DFT results

formula	symmetry	theory	remark	result
RbAuGeSe3	C2/m	HSE06 hybrid DFT	-	calculated least direct gap 1.82 eV; calculated band gap with spin-orbit coupling 1.67 eV; calculated least direct gap with spin-orbit coupling 1.79 eV
Cs2KLuF6	I4/m	HSE06 hybrid DFT	-	calculated least direct gap 8.52 eV; calculated band gap with spin-orbit coupling 8.32 eV; calculated least direct gap with spin-orbit coupling 8.32 eV
MgCoPdO4	Imma	HSE06 hybrid DFT	-	calculated least direct gap 1.30 eV
Na3Ti2VO6	P-1	HSE06 hybrid DFT	-	calculated least direct gap 1.81 eV
BaPbBr2F2	P4mm	r2SCAN meta-GGA	-	calculated least direct gap 3.80 eV; calculated band gap with spin-orbit coupling 3.22 eV
BaPuO4	Pbcm	HSE06 hybrid DFT	-	calculated least direct gap 2.49 eV
orthorhombic SrAg2Ta2O7	No. 71	HSE06 hybrid DFT	-	calculated least direct gap 2.81 eV; calculated band gap with spin-orbit coupling 2.61 eV; calculated least direct gap with spin-orbit coupling 2.76 eV
rhombohedral Cr2(PO4)3	No. 148	HSE06 hybrid DFT	-	calculated least direct gap 0.64 eV
Cs2UBr2F4	Immm	HSE06 hybrid DFT	-	calculated least direct gap 3.73 eV
monoclinic AgHfTeO6	No. 15	HSE06 hybrid DFT	-	calculated least direct gap 2.02 eV; calculated band gap with spin-orbit coupling 1.93 eV
orthorhombic PrYbSe3	No. 63	HSE06 hybrid DFT	4f levels left out	calculated least direct gap 1.20 eV
hexagonal NaBaPdH3	No. 194	HSE06 hybrid DFT	-	calculated least direct gap 2.76 eV; calculated band gap with spin-orbit coupling 2.34 eV